formula, symmetry, system, method, remark, result
Fe1 O4 Rb1 Si1, "P21, #4", -, r²SCAN+U+rVV10, -, density 3.54 g cm⁻³; formation energy with respect to competing phases -6 meV/atom
P2 S6 Tb7, "Fm-3m, #225", -, r2SCAN, -, "transparency bandwidth above the lowest plasmon energy 0.60 eV; bandwidth of hyperbolic dispersion 0.00 eV; chroma 21; CIE 1976 lightness (L*) 38; a* (+ red, − green) -9; b* component in CIE L*a*b* color space -19"
Ac3 Au3 Sb4, "I-43d, #220", -, r2SCAN, -, shear modulus of elasticity 35 GPa; Young's modulus 91 GPa
La1 O12 Y7, "C2/c, #15", (011) surface plane, r2SCAN, -, ionization energy 5.5 eV
NaDyS2, R-3m, -, HSE06, 4f levels left out, theoretical direct gap E_g^dir 4.06 eV
N3 O10 Rb1 Ti1, "P21, #4", -, r²SCAN+rVV10, -, density 2.60 g cm⁻³; formation energy with respect to competing phases 12 meV/atom; cohesive energy per atom 4.40 eV/atom
ordered Ge0.5Si0.5, "P21, #4", -, r2SCAN, -, cell volume per atom 21 Å^3/atom
B20 Th3 Y5, "P1, #1", (1-11) surface plane, r2SCAN, -, γ_surf 1.6 J/m2
Bi1 S3 Si1, "R-3, #148", -, optB86b-vdW, -, cell volume per atom 24 Å^3/atom
ordered Ge0.5Si0.5O2, "Cmmm, #65", -, r2SCAN, -, bulk modulus B 283 GPa
Cr1 In1 O3, "R-3, #148", temperature: 300, r2SCAN, without scattering by spins, "lattice thermal conductivity along the most conductive direction at 300 K (BTE, r2SCAN) 16.12 W m-1 K-1; average lattice thermal conductivity κ_L at 300 K without isotope scattering (Boltzmann transport equation, r2SCAN) 15.37 W m-1 K-1; aa component of the lattice thermal conductivity tensor at 300 K (BTE with r2SCAN force constants) 14.95 W m-1 K-1; lattice thermal cond. κ_latt ∥ b (T = 300 K, r2SCAN, Boltzmann eq.) 14.95 W m-1 K-1; κ_L,c(300 K) from DFT (r2SCAN) + phonon BTE 16.12 W m-1 K-1"
Cu1 O1 Tl1, "P21/m, #11", -, phonons at Γ and the response to a field (r²SCAN+U), -, static dielectric constant used in AMSET 13.9; effective polar optical phonon energy ħω_po 22 meV
lithium magnesium orthosilicate, "I-4, #82", -, r2SCAN, -, magnetic moment 0.0 μB/atom
Cr1 Te2 Zn1, "I-42d, #122", -, r2SCAN, -, largest atomic magnetic moment 3.70 μ_B; saturation magnetic polarisation J_s 0.39 T; magnitude of the spin polarisation P at the Fermi energy 100 %; energy gain of the FM state over the most stable alternative spin configuration 49 meV per magnetic atom
Dy1 Mg2 Zn1, "F-43m, #216", -, r2SCAN, -, ΔE_f -0.2 eV/atom
Nb2 Sn1 Ta1, "P42/mmc, #131", -, r2SCAN, -, bulk modulus B 179 GPa